Computed values

compound; space group; functional; electronic density of states near the Fermi level (within about 0.2 eV) [states/eV per atom]
AlBNAs; R3m; LDA; 0.145